According to PBE, the (10-10) surface of MnPtTe2 (P-3m1) (3.7 Å film) has a theoretical band gap of 0.0 eV.
According to rev-vdW-DF2, a neutral Se monovacancy (site 2 of 5) in ordered W0.75Mo0.25Se1.25Te0.75 (P3m1) (36-atom supercell, elemental reference states) has a formation energy of 3.3 eV.
At the PBE level, Al6AsP2Sb3 (Cm) shows a hole mass (harmonic mean over directions) of 0.223 m_e.
According to PBEsol, the (100) surface of Au-In compound Au3In (Pmmn) (7.1 Å thick film) has a density of states within about 0.2 eV of the Fermi level of 0.440 states/eV per atom.
At the rev-vdW-DF2 level, Cu substituting for Fe in FeI2 (P-3m1) (1 in 8) shows a substitution energy of -0.2 eV.
According to PBEsol, the (010) surface of TeO2 (P2_12_12_1) (9.9 Å thick film) has an electron affinity of 2.8 eV.
According to PBEsol, a neutral Ag monovacancy in silver tantalum antimonide AgTa2Sb3 (P-4m2) (24-atom supercell, elemental reference states) has a formation energy of 0.5 eV.
At the PBE level, ScNbSiGe (Pmc2_1) (remark: doubtful: it includes the strain energy of another functional's geometry) shows a formation energy of -0.6 eV per atom.
At the PBEsol level, a neutral As monovacancy in CuAu-ordered In0.5Al0.5As (32 atoms per supercell) (remark: doubtful) shows a net spin moment of the cell of 0.333 μB and a largest spin moment on one atom of 0.017 μB.
At the r2SCAN level, the scandium gallium carbide ScGa3C3 (P-6m2) shows a lattice constant a of 3.440 Å, a lattice constant c of 9.523 Å, a density of 4.936 g/cm³, a mean distance to the nearest neighbour of 2.020 Å and a shortest distance between two atoms of 1.986 Å.
According to PBEsol, ordered Hf0.5Zr0.5 (P-6m2) has a lattice constant a of 3.174 Å, a lattice constant c of 5.060 Å, a density of 10.14 g/cm³, a mean distance to the nearest neighbour of 3.124 Å and a shortest distance between two atoms of 3.124 Å.
According to HSE06+D3(BJ), chalcopyrite BeSnAs2 (I-42d) has a theoretical band gap of 1.4 eV.
According to MEAM (force field), the (11-20) surface of L11 CoPt (R-3m) (4.1 Å thick film) has a surface energy of 2.2 J/m².
At the r2SCAN0 level, a Co dopant on a Ru site (next to 6 Ge, 6 Ru and 1 Si) in ordered RuGe0.75Si0.25 (R3) (substitution level 1/16) shows a net spin moment of the cell of 1 μB and a largest spin moment on one atom of 1.727 μB.
According to r2SCAN, the (110) surface of α-CsCl (Pm-3m) (17.2 Å film) has an ionization energy of 5.7 eV. Experimentally, CsCl (Pm-3m) has an ionisation energy of 7.71 eV (photoelectric threshold).
According to PBE+D3(BJ), a nanosheet of SbVSe4 (P2/m) (2 layers thick) has a work function of 5.3 eV.